Simulation summary

Nd10SiO4(AsO4)9 (I-4); DFT-HSE06 (remark: 4f levels left out); computed band gap Eg 0.73 eV
CdHfO3 (Pnma); DD-RSH-CAM with spin-orbit coupling; computed band gap Eg 4.97 eV
BaSr2VO5 (I4/mcm); DFT-HSE06; computed band gap Eg 2.55 eV
Ba3Ta2O8 (R-3m); DFT-HSE06; computed band gap Eg 6.06 eV